Computed values

| Compound | Symmetry | Theory | Remark | Result |
|---|---|---|---|---|
| Cu₃SeTaTe₃ | R3m | r²SCAN+rVV10 | - | highest lattice vibrational frequency 272 1/cm; maximum longitudinal phonon frequency at the Gamma point 272 1/cm; first moment of the normalized phonon density of states 137 1/cm; Debye characteristic temperature from the first moment of the phonon spectrum 263 K; largest frequency gap in the phonon band structure 37 1/cm; zero-point vibrational energy (ZPVE) 25.5 meV per atom |
| KPt₂S₃ | R3̄m | r2SCAN meta-GGA | - | highest lattice vibrational frequency 366 1/cm; first moment of the normalized phonon density of states 207 1/cm; Debye characteristic temperature from the first moment of the phonon spectrum 396 K; largest frequency gap in the phonon band structure 83 1/cm; zero-point vibrational energy (ZPVE) 38.4 meV per atom; isochoric specific heat capacity (298 K) 0.257 J/g·K |
| O₅ReSm₂ | P4/n | r2SCAN meta-GGA | - | highest lattice vibrational frequency 779 1/cm; first moment of the normalized phonon density of states 324 1/cm; Debye characteristic temperature from the first moment of the phonon spectrum 621 K; largest frequency gap in the phonon band structure 44 1/cm; zero-point vibrational energy (ZPVE) 60.2 meV per atom; isochoric specific heat capacity (298 K) 0.280 J/g·K |
| BaMgS₃Sr | Pnma | r²SCAN+rVV10 | - | highest lattice vibrational frequency 404 1/cm; maximum longitudinal phonon frequency at the Gamma point 404 1/cm; first moment of the normalized phonon density of states 184 1/cm; Debye characteristic temperature from the first moment of the phonon spectrum 353 K; largest frequency gap in the phonon band structure 19 1/cm; zero-point vibrational energy (ZPVE) 34.2 meV per atom |
| BiCrO₆Te | P3̄1c | r²SCAN+U | - | highest lattice vibrational frequency 713 1/cm; first moment of the normalized phonon density of states 373 1/cm; Debye characteristic temperature from the first moment of the phonon spectrum 715 K; largest frequency gap in the phonon band structure 53 1/cm; zero-point vibrational energy (ZPVE) 69.3 meV per atom; isochoric specific heat capacity (298 K) 0.346 J/g·K |
| CsNa3P4O12·4H2O | Imm2 | r2SCAN meta-GGA | - | highest lattice vibrational frequency 3673 1/cm; maximum longitudinal phonon frequency at the Gamma point 3673 1/cm; first moment of the normalized phonon density of states 759 1/cm; Debye characteristic temperature from the first moment of the phonon spectrum 1455 K; largest frequency gap in the phonon band structure 1829 1/cm; zero-point vibrational energy (ZPVE) 141.1 meV per atom |
| BaCuF₆ | R3̄m | r2SCAN meta-GGA | has imaginary modes; may be too low, without LO-TO splitting | highest lattice vibrational frequency 629 1/cm |
| perovskite O₃RbU | - | r²SCAN+U | - | highest lattice vibrational frequency 790 1/cm; maximum longitudinal phonon frequency at the Gamma point 676 1/cm; first moment of the normalized phonon density of states 243 1/cm; Debye characteristic temperature from the first moment of the phonon spectrum 466 K; largest frequency gap in the phonon band structure 276 1/cm; zero-point vibrational energy (ZPVE) 45.2 meV per atom |
| AlCr₃Mn₂Se₈ | R3̄m | r2SCAN meta-GGA | - | highest lattice vibrational frequency 333 1/cm; maximum longitudinal phonon frequency at the Gamma point 330 1/cm; first moment of the normalized phonon density of states 179 1/cm; Debye characteristic temperature from the first moment of the phonon spectrum 343 K; largest frequency gap in the phonon band structure 8 1/cm; zero-point vibrational energy (ZPVE) 33.3 meV per atom |
| Fe₂O₁₄P₄Sr | P1̄ | r²SCAN+U | - | highest lattice vibrational frequency 1264 1/cm; maximum longitudinal phonon frequency at the Gamma point 1261 1/cm; first moment of the normalized phonon density of states 498 1/cm; Debye characteristic temperature from the first moment of the phonon spectrum 956 K; largest frequency gap in the phonon band structure 167 1/cm; zero-point vibrational energy (ZPVE) 92.7 meV per atom |
| BaSrAuP | F-43m | r²SCAN+rVV10 | - | highest lattice vibrational frequency 221 1/cm; maximum longitudinal phonon frequency at the Gamma point 221 1/cm; first moment of the normalized phonon density of states 100 1/cm; Debye characteristic temperature from the first moment of the phonon spectrum 193 K; largest frequency gap in the phonon band structure 10 1/cm; zero-point vibrational energy (ZPVE) 18.7 meV per atom |
| CuO₁₄P₄Ru₂ | P1̄ | r2SCAN meta-GGA | may be too low, without LO-TO splitting | highest lattice vibrational frequency 1141 1/cm |
| AgF₄Mn | P2₁/c | r²SCAN+U | - | highest lattice vibrational frequency 655 1/cm; maximum longitudinal phonon frequency at the Gamma point 640 1/cm; first moment of the normalized phonon density of states 246 1/cm; Debye characteristic temperature from the first moment of the phonon spectrum 471 K; largest frequency gap in the phonon band structure 58 1/cm; zero-point vibrational energy (ZPVE) 45.7 meV per atom |
| Sb2TeS2 | C2/m | r²SCAN+rVV10 | - | highest lattice vibrational frequency 322 1/cm; maximum longitudinal phonon frequency at the Gamma point 321 1/cm |
| Ca₂LiN₃Si | P2₁/c | r2SCAN meta-GGA | - | highest lattice vibrational frequency 949 1/cm; maximum longitudinal phonon frequency at the Gamma point 949 1/cm; first moment of the normalized phonon density of states 404 1/cm; Debye characteristic temperature from the first moment of the phonon spectrum 775 K; largest frequency gap in the phonon band structure 40 1/cm; zero-point vibrational energy (ZPVE) 75.2 meV per atom |
| As₂Au₃K₃ | R3̄m | r²SCAN+rVV10 | - | highest lattice vibrational frequency 240 1/cm; maximum longitudinal phonon frequency at the Gamma point 240 1/cm; first moment of the normalized phonon density of states 105 1/cm; Debye characteristic temperature from the first moment of the phonon spectrum 202 K; largest frequency gap in the phonon band structure 25 1/cm; zero-point vibrational energy (ZPVE) 19.6 meV per atom |